{"formula": "SiMeCl3 adsorbed on fluorinated monoclinic HfO2(-111), with 18.3 F per nm²", "case": "not dissociated, surface concentration 0.76E14 cm-2", "xc": "rev-vdW-DF2//r2SCAN+rVV10", "remark": "not checked against measurements; the surface is metastable, as it has a lower form", "adsorption energy E_ads (negative = exothermic) [eV]": -0.41}
{"formula": "Al(N(CH3)2)(C2H5)2 adsorbed on Al-terminated Al3Ti(110)", "xc": "rev-vdW-DF2", "remark": "this method missed its lab check; some starts fell apart, so it may be short-lived", "E_ads (negative if bound) [eV]": -1.85, "reaction energy to form it from solid aluminum and gaseous CH4, NH3 and H2 [eV]": 2.61}
{"formula": "O2 adsorption on fluorinated rutile-phase SnO2(110) (4.7 F_t and 4.7 F_br per nm²)", "case": "not dissociated, surface concentration 0.78E14 cm-2", "xc": "r2SCAN+rVV10", "remark": "not checked against measurements; the gap nearly closes, so it's sensitive to the cell and method; depends on the slab's thickness", "adsorption energy E_ads (negative = exothermic) [eV]": -0.16}
{"formula": "RuO2 adsorbed on Ru(10-11)", "xc": "rev-vdW-DF2", "remark": "this method missed its lab check", "E_ads (negative if bound) [eV]": -6.25, "formation energy w.r.t. Ru(s) + H2O(g) + H2(g) [eV]": -0.22}
{"formula": "AlCl3 adsorbed on bare Si(111), with adatoms and rest atoms (2×2)", "case": "coverage 0.65 per nm², intact", "xc": "RPA+rSE@PBEsol//r2SCAN+rVV10", "remark": "not checked against measurements; counts from the monomer, though the vapour can be largely dimers", "adsorption energy E_ads (negative = exothermic) [eV]": -1.94}
{"formula": "GeCl4 adsorbed on α-cristobalite SiO2(101) with a mixed termination of 2.4 trimethylsiloxy and 2.4 OH nm⁻²", "case": "not dissociated, surface concentration 0.61E14 cm-2", "xc": "RPBE-D3//r2SCAN+rVV10", "remark": "not checked against measurements; distant slab atoms move, so it may depend on the cell's size; one of several forms of this termination", "adsorption energy E_ads (negative = exothermic) [eV]": -0.39}
{"formula": "SiH2(NMe2)2 adsorbed on Si0.5Ge0.5(100)-(2×1), with one H on each dimer atom", "case": "not dissociated, surface concentration 0.82E14 cm-2", "xc": "ωB97M-V//r2SCAN+rVV10", "remark": "not checked against measurements; one random arrangement of the alloy", "adsorption energy E_ads (negative = exothermic) [eV]": -0.66}
{"formula": "CO2 on a suspended single layer of MoS2", "case": "not dissociated, surface concentration 0.72E14 cm-2", "xc": "RPBE-D3//r2SCAN+rVV10", "remark": "not checked against measurements", "adsorption energy E_ads (negative = exothermic) [eV]": -0.18}